Task: estimate the optB86b-vdW result for rubidium calcium thorium oxide (Rb$_{2}$CaThO$_{4}$) (P2/m) (under biaxial strain of +3.6% in the (010) plane).
Answer: volume 19.3 Å³ per atom

Q: What does r2SCAN give for the Ti-Au-Zn compound TiAuZn$_{2}$ (F$\bar{4}$3m)?
A: The electron-phonon coupling constant λ is 0.550 and the electrons' mean free path at 300 K is 3.519 nm.

Task: estimate the PBEsol result for Cd2HgBeS4 (Pmm2) (remark: without LO-TO splitting).
Answer: highest zone-center phonon frequency 522 cm⁻¹

Q: What does SG4 give for strontium palladium germanide (SrPd$_{2}$Ge$_{2}$) (I4/mmm)?
A: The density of states within about 0.2 eV of the Fermi level is 0.551 states/eV per atom.